When PrPS4 [I41/acd, #142] is calculated with r2SCAN meta-GGA, the splitting of the top two valence bands is 0.00 eV.
We ran HSE06 hybrid DFT on Pd2CrO6 [P-1] and found that its computed band gap E_g is 1.53 eV.
When NpMnNa2Se4 [P2/m, #10] is calculated with r2SCAN meta-GGA, the average atomic basin volume of sodium from Bader analysis is 9.6 Å3, the average atomic basin volume of manganese from Bader analysis is 13.2 Å3, the average atomic basin volume of neptunium from Bader analysis is 20.1 Å3 and the average atomic basin volume of selenium from Bader analysis is 35.7 Å3.
When ScIrPdZn [F-43m] is calculated with r2SCAN meta-GGA, the interband ε_2 at 0.5 eV is 100, the interband ε_2 at 0.75 eV is 74, the interband ε_2 at 1 eV is 55, the interband ε_2 at 1.25 eV is 37, the interband ε_2 at 1.5 eV is 21 and the interband ε_2 at 2 eV is 14.
We ran r²SCAN+rVV10 on RbSnAs [P63mc] and found that its electron density-of-states effective mass is 0.12 m0, its conduction band effective density of states N_c at 300 K is 1.1e+18 cm⁻³, its energy difference between the first and second conduction bands is 0.56 eV, its hole effective mass is 0.37 m0, its DOS effective mass m*_DOS (holes) is 1.1 m0 and its effective density of states for holes at T = 300 K is 2.9e+19 cm⁻³.
When Ta2Ni2Mg2O9 [P-3c1, #165] is calculated with r²SCAN+U, the energy separation to the next valence band of the same spin is 0.00 eV.
When GaBaF5 [P212121, #19] is calculated with GW (G0W0@r²SCAN), the computed band gap E_g is 10.77 eV.
When Cu3Se2O6Cl2 [P-1, #2] is calculated with r2SCAN meta-GGA, the electron effective mass along the a axis is 3.0 m0.
We ran r²SCAN+rVV10 on InRbCs2O3 [C2/m, #12] and found that its shortest In–O bond length is 2.04 Å, its shortest Rb–O bond length is 2.72 Å and its shortest Cs–O bond length is 2.86 Å.
We ran r2SCAN meta-GGA on In2ZnY3 [P4/mmm, #123] and found that its 450 nm reflectance is 60 %, its 550 nm reflectance is 57 %, its 633 nm reflectance is 59 % and its 650 nm reflectance is 58 %.
When NpRb6O6 [R-3, #148] is calculated with r2SCAN meta-GGA, the spontaneous magnetization is 0.042 T.
We ran r2SCAN meta-GGA on PdNi2 [I4/mmm, #139] and found that its bare plasma frequency ω_pl is 6.66 eV, its rms electron group velocity at E_F is 4.61 ×10⁵ m/s, its figure of merit ρ_0λ is 6.54 ×10⁻¹⁶ Ω m², its lowest plasma frequency ω_p is 6.16 eV, its max. plasma freq. is 6.90 eV and its ρλ product along the best axis is 5.87 ×10⁻¹⁶ Ω m².
We ran r2SCAN meta-GGA on trivanadium tetrasulfide (V3S4) [C2/m, #12] and found that its occupation n_3d per V atom is 3.7, its centre of gravity of the occupied V 3d states with respect to the Fermi energy is -2.30 eV, its occupation n_3p per S atom is 4.7 and its centre of gravity of the occupied S 3p states with respect to the Fermi energy is -4.16 eV.
We ran HSE06 hybrid DFT on HSCl7 [P-1, #2] and found that its computed E_g (direct) is 3.42 eV and its computed E_g^SOC is 3.38 eV.
When BiSc5Se4 [Immm] is calculated with r2SCAN meta-GGA, the C44 is 27.3 GPa, the C55 is 80.7 GPa and the C66 is 25.9 GPa.
When AlRbCl4 [Pnma, #62] is calculated with r²SCAN + SOC, the spin-orbit-induced spin splitting in the valence band is 0.00 meV, the spin-splitting parameter α of the valence band is 0.00 eV Å, the CB spin splitting is 0.00 meV and the spin-splitting coefficient α for conduction electrons is 0.00 eV Å.
We ran r2SCAN meta-GGA on Sn2Pd4Sr [P42/mnm, #136] and found that its worst-axis resistivity scaling figure of merit ρ_0 × λ is 15.7 ×10⁻¹⁶ Ω m².
When Pt2Rh [Cmcm, #63] is calculated with r2SCAN meta-GGA, the abs. cross section per particle volume (small sphere in water, 400–700 nm) is 9.3 μm²/μm³ and the abs. cross section per particle volume (small sphere in water, 700–1350 nm) is 2.0 μm²/μm³.
When Zr3SiN [Cmcm] is calculated with r2SCAN meta-GGA, the C44 is 96.3 GPa, the C55 is 128 GPa and the C66 is 140 GPa.
We ran r2SCAN meta-GGA on RbCeO5As [C2/c, #15] and found that its mean atomic volume is 17.1 Å³/atom.
When iron(II) diphosphate (Fe2P2O7) [P-1, #2] is calculated with GW (G0W0@r²SCAN), the computed band gap E_g is 4.20 eV.
When PdMnTe6 [R-3, #148] is calculated with r²SCAN+rVV10, the bare plasma frequency ω_pl is 4.07 eV, the rms electron group velocity at E_F is 5.88 ×10⁵ m/s, the figure of merit ρ_0λ is 18.7 ×10⁻¹⁶ Ω m², the lowest plasma frequency ω_p is 3.69 eV, the max. plasma freq. is 4.74 eV and the ρλ product along the best axis is 14.8 ×10⁻¹⁶ Ω m².
When Pd6Sb2P [P-62m, #189] is calculated with r2SCAN meta-GGA, the interband ε_2 at 0.5 eV is 77, the interband ε_2 at 0.75 eV is 26, the interband ε_2 at 1 eV is 18, the interband ε_2 at 1.25 eV is 20, the interband ε_2 at 1.5 eV is 24 and the interband ε_2 at 2 eV is 21.
We ran r2SCAN meta-GGA on RhNi2Sc6 [Immm, #71] and found that its mean atomic volume is 18.9 Å³/atom.
When YCa2SrS4 [P2/m, #10] is calculated with r2SCAN meta-GGA, the interband ε_2 at 0.5 eV is 0.10, the interband ε_2 at 0.75 eV is 0.04, the interband ε_2 at 1 eV is 1.3, the interband ε_2 at 1.25 eV is 1.0, the interband ε_2 at 1.5 eV is 0.58 and the interband ε_2 at 2 eV is 0.43.
When AuGa [Pnma] is calculated with r2SCAN meta-GGA, the L* (CIELAB colour) is 89, the CIELAB a* is 0.00, the b* coordinate in CIELAB colour space is 0.00 and the CIELAB chroma C* is 1.
We ran r²SCAN+rVV10 on Ni2Sr3Sb4 [C2/m, #12] and found that its average QTAIM charge of Sr is 1.40 e, its average QTAIM charge of Ni is -0.51 e and its average QTAIM charge of Sb is -0.80 e.
When cubic pyrochlore calcium pyrotantalate is calculated with r2SCAN meta-GGA, the C11 is 290 GPa, the C12 is 101 GPa and the C44 is 118 GPa.
When Sr2Pd2Ga [Immm] is calculated with r2SCAN meta-GGA (remark: metallic, and in good metals electrons carry most of the heat), the B/G is 2.18, the longitudinal speed of sound is 3.69 km/s, the shear sound velocity is 1.97 km/s, the Debye velocity is 2.20 km/s, the Debye temperature (Θ_D) is 226 K and the theoretical minimum κ_L is 0.51 W/m·K.
When CuCaGe3 [C2/m, #12] is calculated with r2SCAN meta-GGA, the mean atomic volume is 19.2 Å³/atom.
When In3Mn2Zr3 [P-62m, #189] is calculated with r2SCAN meta-GGA, the shortest Zr–Mn bond length is 2.81 Å and the shortest Mn–In bond length is 2.89 Å.
We ran HSE06 hybrid DFT on C3S (Ca3SiO5) [P63mc, #186] and found that its computed E_g (direct) is 4.38 eV and its computed E_g^SOC is 4.37 eV.